Calculated properties

## Sc2ZrTi3Mn2P4 [#8]
r²SCAN results
remark: doubtful
mean distance from Zr to its 5 nearest neighbours: 2.652 Å
mean distance from Mn to its 5 nearest neighbours: 2.600 Å

## KLaZr2O6 [#12]
r²SCAN results
mean distance from Zr to its 5 nearest neighbours: 2.057 Å

## ZrTi3Ta4Ge4 [#38]
r²SCAN results
mean distance from Zr to its 5 nearest neighbours: 2.735 Å

## KLaHfZrO6 [#8]
r²SCAN results
mean distance from Zr to its 5 nearest neighbours: 2.056 Å
mean distance from Hf to its 5 nearest neighbours: 2.031 Å

## ZrTiV4N2 [#74]
r²SCAN results
mean distance from Zr to its 5 nearest neighbours: 2.215 Å

## ZrTiTa2Ge2 [#63]
r²SCAN results
mean distance from Zr to its 5 nearest neighbours: 2.764 Å